Crystal  System  Functional  Remark  Result
(2×1)-reconstructed Si(100) surface with each dimer atom capped by a single H  band of the Si-C stretch of CH bonded to two C and Si (mixed with the motion of the slab's own bonds; one mode per cell) at the reacting site after the step Si-H* + CoCp2 → Si-C5H5* + CoH(C5H5), cell area 1.2 nm²  rev-vdW-DF2  not checked against measurements; the product may have lower forms; less sure, as it couples to atoms that were held  IIR per cell (E ⊥ surface) 7.8 km/mol
SiO2(101) (α-cristobalite, 4.9 single silanols/nm²)  band of the Si-O stretch of OH bonded to Hf and Si (mixed with the torsion of OH bonded to Si; 2 modes per cell) at the reacting site before the step Hf-O-H* + SiH(NMe2)3 → Hf-O-SiH(NMe2)2* + HNMe2 (earlier: HfCl4 binds at O-H and loses Cl as HCl, then H2O replaces the grafted group's Cl with OH, releasing HCl (three times)), cell area 1.6 nm²  PBEsol  not checked against measurements; rough, from few k-points  IR intensity per cell summed over both in-plane directions 320 km/mol